Calculated properties

With LAK on r2SCAN geometries, we obtain for an O atom (bonded to 2 In and 2 Zn; 3.10 Å from the defect) at an O vacancy with one H 2.3 Å away (charge +1; as H on metal; the missing O was bonded to 1 In, 1 Ga and 1 Zn; the metals nearest to the vacant site are In at 2.1 Å, Zn at 2.4 Å, Ga at 3.3 Å, In at 3.5 Å and Zn at 3.7 Å) in amorphous InGaZnO4 of low density (5.24 g/cm³) (remark: such values missed their lab check; a learned potential made the glass; includes a lasting rearrangement of the glass) a ¹⁷O C_Q of -2.22 MHz.
Calculations on an O atom (bonded to 4 In at 2.10 to 2.33 Å) in amorphous ternary oxide containing indium and gallium in a mole ratio of 3 to 1 (defect-free, quenched sample 6) with r2SCAN with semicore states (remark: such values missed their lab check; a learned potential made the glass) yield a ¹⁷O C_Q of 1.53 MHz.